Computed values

With EAM (force field), we obtain for CuNi₃Fe₂ (P4/mmm, No. 123) (remark: without LO-TO splitting) a highest Γ-point phonon frequency of 300 cm-1.

With r2SCAN, we obtain for TaAg₂LiSe₄ (P4̄2m, No. 111) (remark: without LO-TO splitting) a highest Γ-point phonon frequency of 393 cm-1.

Calculations on uranium boron carbide (UBC) (Cmcm, No. 63) with PBEsol (remark: without LO-TO splitting) yield a highest Γ-point phonon frequency of 960 cm-1.

With MACE-MPA-0+D3(BJ) (machine-learned potential), we obtain for RhBaO₆Br (P312, No. 149) (remark: without LO-TO splitting) a highest Γ-point phonon frequency of 564 cm-1.

Calculations on Ti3Co2NiSi3 (Amm2) with MACE-MPA-0 (machine-learned potential) (remark: without LO-TO splitting) yield a highest Γ-point phonon frequency of 407 cm-1.

With PET-MAD-S 1.6 (machine-learned potential), we obtain for AlScPt2Ga2 (P-3m1) (remark: without LO-TO splitting) a highest Γ-point phonon frequency of 302 cm-1.

With PET-MAD-S 1.6 (machine-learned potential), we obtain for BiSrF₅ (Immm, No. 71) (remark: without LO-TO splitting) a highest Γ-point phonon frequency of 474 cm-1.

With MACE-MPA-0 (machine-learned potential), we obtain for PtPd₃Y₄ (P4/mmm, No. 123) (remark: without LO-TO splitting) a highest Γ-point phonon frequency of 150 cm-1.